{"compound": "2H-CuScO2", "space_group": "P63/mmc", "method": "GGA-PBEsol", "lowest q = 0 optical phonon frequency ν_opt (minus sign if imaginary) [1/cm]": 51.95}
{"compound": "In3PAs2", "space_group": "I-4m2", "method": "GGA-PBE", "lowest q = 0 optical phonon frequency ν_opt (minus sign if imaginary) [1/cm]": 50.10}
{"compound": "fluorite-type CoSi2", "system": "+1.6% biaxial strain parallel to (001), zero out-of-plane strain", "method": "GFN1-xTB (tight binding)", "lowest q = 0 optical phonon frequency ν_opt (minus sign if imaginary) [1/cm]": 268.7}
{"compound": "WS2", "system": "2D sheet", "method": "DFT-LDA", "lowest q = 0 optical phonon frequency ν_opt (minus sign if imaginary) [1/cm]": 298.8}
{"compound": "trigonal GaBSb2", "space_group": "P3m1", "method": "revPBE", "lowest q = 0 optical phonon frequency ν_opt (minus sign if imaginary) [1/cm]": 52.17}
{"compound": "fluorite-type Al2Cu", "system": "(001) in-plane biaxial strain of -3%", "method": "PBEsol+D3(BJ)", "lowest q = 0 optical phonon frequency ν_opt (minus sign if imaginary) [1/cm]": 278.0}
{"compound": "trigonal CdZnSSe", "space_group": "P3m1", "method": "PET-OMAD-S (machine-learned potential)", "lowest q = 0 optical phonon frequency ν_opt (minus sign if imaginary) [1/cm]": 27.76}
{"compound": "orthorhombic Ba2CaTi3O9", "space_group": "Cmm2", "method": "rigid-ion Morse (force field)", "remark": "doubtful", "lowest q = 0 optical phonon frequency ν_opt (minus sign if imaginary) [1/cm]": 82.27}
{"compound": "cristobalite-type BAsO4", "space_group": "I-4", "method": "GGA-PBE", "lowest q = 0 optical phonon frequency ν_opt (minus sign if imaginary) [1/cm]": 199.9}
{"compound": "trigonal Se", "system": "+3% biaxial strain parallel to (0001), zero out-of-plane strain", "method": "r2SCAN+D3(BJ)", "lowest q = 0 optical phonon frequency ν_opt (minus sign if imaginary) [1/cm]": 94.94}
{"compound": "monoclinic AgP2", "space_group": "P2_1/c", "system": "+1.5% shear deformation between [001] and [010]", "method": "GGA-PBE", "lowest q = 0 optical phonon frequency ν_opt (minus sign if imaginary) [1/cm]": 50.64}
{"compound": "monoclinic La4CuInO8", "space_group": "C2/m", "method": "SevenNet-0 (machine-learned potential)", "lowest q = 0 optical phonon frequency ν_opt (minus sign if imaginary) [1/cm]": -117.0}
{"compound": "rhombohedral Ge2SSe", "space_group": "R-3m", "system": "pressure: 2 GPa", "method": "PET-OMAD-S (machine-learned potential)", "lowest q = 0 optical phonon frequency ν_opt (minus sign if imaginary) [1/cm]": -66.90}
{"compound": "SnSSe", "system": "2D sheet, biaxially strained in plane by +1.2%", "method": "MACE-MPA-0 (machine-learned potential)", "lowest q = 0 optical phonon frequency ν_opt (minus sign if imaginary) [1/cm]": 134.8}
{"compound": "trigonal TiTa5C6", "space_group": "P-3m1", "method": "PET-OMAD-S (machine-learned potential)", "lowest q = 0 optical phonon frequency ν_opt (minus sign if imaginary) [1/cm]": 70.48}
{"compound": "hexagonal CuCNS", "space_group": "P6_3mc", "method": "r²SCAN", "lowest q = 0 optical phonon frequency ν_opt (minus sign if imaginary) [1/cm]": 29.47}
{"compound": "tetragonal In2PAs", "space_group": "P-4m2", "method": "GGA-PBEsol", "lowest q = 0 optical phonon frequency ν_opt (minus sign if imaginary) [1/cm]": 55.64}
{"compound": "rhombohedral GaAlS3", "space_group": "R-3", "method": "SevenNet-l3i5 (machine-learned potential)", "lowest q = 0 optical phonon frequency ν_opt (minus sign if imaginary) [1/cm]": 74.67}
{"compound": "4H-Ge", "system": "(10-10) in-plane biaxial strain of +1.5%", "method": "GGA-PBEsol", "remark": "doubtful: the k-mesh, or the interpolation on it, may be too coarse", "lowest q = 0 optical phonon frequency ν_opt (minus sign if imaginary) [1/cm]": 47.11}
{"compound": "CdI2-type MgBr2", "system": "(0001) in-plane biaxial strain of +1%", "method": "PBE+D3(BJ)", "lowest q = 0 optical phonon frequency ν_opt (minus sign if imaginary) [1/cm]": 93.61, "average ε∞": 3.411}
{"compound": "Pt2CuAl", "space_group": "P4/mmm", "method": "EAM (force field)", "remark": "doubtful: it relaxed to a cell whose proportions differ from the given one's by over 8%", "lowest q = 0 optical phonon frequency ν_opt (minus sign if imaginary) [1/cm]": 103.2}
{"compound": "CaMg2Sb2", "space_group": "P-3m1", "system": "-1.5% biaxial strain in the (0001) plane", "method": "GGA-PBEsol", "lowest q = 0 optical phonon frequency ν_opt (minus sign if imaginary) [1/cm]": 79.63, "average ε∞": 10.69, "direction-averaged n(0)": 3.270}
{"compound": "trigonal Hg3S2Se", "space_group": "P3m1", "method": "GGA-PBE", "lowest q = 0 optical phonon frequency ν_opt (minus sign if imaginary) [1/cm]": 16.62}
{"compound": "tetragonal Pt5TlPb", "space_group": "P4/mmm", "method": "PET-MAD-S 1.6 (machine-learned potential)", "lowest q = 0 optical phonon frequency ν_opt (minus sign if imaginary) [1/cm]": 55.13}
{"compound": "delafossite AgAlO2", "space_group": "R-3m", "method": "DFT-LDA", "lowest q = 0 optical phonon frequency ν_opt (minus sign if imaginary) [1/cm]": 104.0, "average ε∞": 5.984, "direction-averaged n(0)": 2.446, "refractive index difference ne − no": -0.227}
{"compound": "rhombohedral AgCrTe2", "space_group": "R3m", "system": "(0001) in-plane biaxial strain of +1%", "method": "SevenNet-l3i5 (machine-learned potential)", "lowest q = 0 optical phonon frequency ν_opt (minus sign if imaginary) [1/cm]": 55.65}
{"compound": "GaAl2Sb3", "space_group": "Imm2", "system": "+0.75% uniaxial strain along [010]", "method": "GGA-PBEsol", "lowest q = 0 optical phonon frequency ν_opt (minus sign if imaginary) [1/cm]": 57.82}
{"compound": "hexagonal La2O3", "space_group": "P6/mmm", "system": "(0001) in-plane biaxial strain of -2%", "method": "GGA-PBEsol", "lowest q = 0 optical phonon frequency ν_opt (minus sign if imaginary) [1/cm]": 81.71, "average ε∞": 3.776, "direction-averaged n(0)": 1.943, "experiment": "unstrained La2O3 (P-3m1): electronic permittivity 4 (refractive index squared); unstrained La2O3 (phase not stated): refractive index 1.88 (at 525 nm, approximate, for 500-550 nm)"}
{"compound": "tetragonal RuNiAl2", "space_group": "P4/mmm", "system": "+4.5% shear deformation between [100] and [001]", "method": "GGA-PBEsol", "lowest q = 0 optical phonon frequency ν_opt (minus sign if imaginary) [1/cm]": 162.9}
{"compound": "BiVC2", "space_group": "P63mc", "method": "SevenNet-0+D3(BJ) (machine-learned potential)", "remark": "doubtful: it relaxed to a cell whose proportions differ from the given one's by over 8%", "lowest q = 0 optical phonon frequency ν_opt (minus sign if imaginary) [1/cm]": -25.52}
{"compound": "α-MoSi2", "space_group": "I4/mmm", "system": "+2.4% uniaxial strain along [001]", "method": "GGA-PBE", "lowest q = 0 optical phonon frequency ν_opt (minus sign if imaginary) [1/cm]": 265.1}
{"compound": "tetragonal GeSi2", "space_group": "I-4m2", "system": "(001) in-plane biaxial strain of +0.5%", "method": "DFT-LDA", "lowest q = 0 optical phonon frequency ν_opt (minus sign if imaginary) [1/cm]": 94.82}